Simulation summary

With PBEsol, we obtain for hexagonal Fe₂CoPt (space group P-6m2) an average DOS within approximately ±0.4 eV of the Fermi level of 1.127 states/eV per atom, a spin polarisation near the Fermi level of -49.94 % and a largest local spin magnetic moment μ_spin of 2.685 Bohr magnetons. With PBEsol, we obtain for a neutral Al vacancy (13-fold site) in Ti6Ru7Al16 (space group Fm-3m) (29-atom cell) an average DOS within approximately ±0.4 eV of the Fermi level of 0.628 states/eV per atom. Calculations on a neutral native Mg interstitial in orthorhombic Mg₂Au (space group Pnma) (24-atom simulation cell) with r2SCAN+D4 yield an average DOS within approximately ±0.4 eV of the Fermi level of 0.290 states/eV per atom. Calculations on a substitutional Re atom in fcc silver (substitution level 1/27) with r2SCAN+rVV10 (remark: doubtful) yield an average DOS within approximately ±0.4 eV of the Fermi level of 0.317 states/eV per atom, a total spin moment ms of the cell of 2.497 Bohr magnetons and a largest local spin magnetic moment μ_spin of 2.130 Bohr magnetons. With r2SCAN+rVV10, we obtain for a P-on-O substitution (site 2 of 4) in orthorhombic SrCaRu₂O₆ (space group Amm2) (substitution level 1/18) an average DOS within approximately ±0.4 eV of the Fermi level of 0.626 states/eV per atom. With PBEsol, we obtain for an Y-on-Ta substitution in tetragonal Ba₃Ta₂O₇ (space group I4/mmm) (substitution level 1/4) an average DOS within approximately ±0.4 eV of the Fermi level of 0.242 states/eV per atom. With r²SCAN, we obtain for a neutral Sn vacancy (site 1 of 5) in PdAu3Cu3Sn5 (space group Cm) (36-atom cell) (remark: doubtful: a label or description may not fit the structure that was computed) an average DOS within approximately ±0.4 eV of the Fermi level of 0.399 states/eV per atom. With HSEsol, we obtain for a neutral B monovacancy in orthorhombic NbPtB (space group Cmcm) (30-atom simulation cell) an average DOS within approximately ±0.4 eV of the Fermi level of 0.339 states/eV per atom. With LDA, we obtain for tetragonal La₂Ni₄GeSi₃ (space group P-4m2) an average DOS within approximately ±0.4 eV of the Fermi level of 0.638 states/eV per atom. Calculations on a neutral Sb monovacancy (site 5 of 6) in rhombohedral In₇AsSb₆ (space group R3m) (42-atom simulation cell) with PBEsol yield an average DOS within approximately ±0.4 eV of the Fermi level of 0.183 states/eV per atom. With SG4, we obtain for orthorhombic AgAu₂Sn (space group Cmc2₁) an average DOS within approximately ±0.4 eV of the Fermi level of 0.370 states/eV per atom. Calculations on tetragonal BaAg₂GaSn (space group P4/nmm) with r²SCAN yield an average DOS within approximately ±0.4 eV of the Fermi level of 0.459 states/eV per atom.